PBEsol run on Ca₂GaIn₈ (P4/mmm) (remark: doubtful: it relaxed to a cell whose proportions differ from the given one's by over 8%) finished: density of states within about 0.4 eV of the Fermi energy = 0.456 states/eV per atom